According to r2SCAN+rVV10, CH3F adsorbed on bare monoclinic HfO2(-111) (coverage 0.76 per nm², intact) has a shortest F(adsorbate)-Hf(surface) bond length of 2.31 angstrom, a largest C-F bond length change, adsorbed minus free molecule of 0.049 angstrom and a largest C-H bond length change, adsorbed minus free molecule of -0.004 angstrom.